First-principles data

According to r2SCAN with HSE06 band edges, the Nb<sub>Hf</sub> defect in zircon-type HfSiO<sub>4</sub> (remark: this method missed its lab check) has a highest stable charge of 1 e and a lowest stable charge of -1 e.
At the optB88-vdW//rev-vdW-DF2 level, the reaction O2* → 2 O* on Mo/Si-terminated tetragonal MoSi2(110) (remark: not checked against measurements) shows a reaction energy (each species adsorbed separately) of -4.10 eV.
According to scalar-relativistic r2SCAN, a neutral K atom interacting with a neutral Mn atom in vacuum (in the lowest electronic state located) has an energy of the next electron configuration found above the lowest (2.6 Å apart) of 0.26 eV, an energy of the next electron configuration found above the lowest (2.8 Å apart) of 0.13 eV, an energy of the next electron configuration found above the lowest (3 Å apart) of 0.02 eV and an energy of the next electron configuration found above the lowest (3.25 Å apart) of 0.01 eV.
At the rev-vdW-DF2 with HSE06 band edges level, the I<sub>Ge</sub> defect in zinc-blende Ge<sub>0.5</sub>Si<sub>0.5</sub> (atoms exchanged with reservoirs of the pure elements) (remark: not checked against measurements) shows a formation energy with Fermi level in mid gap of 3.72 eV and a most stable charge with Fermi level in mid gap of 1 e.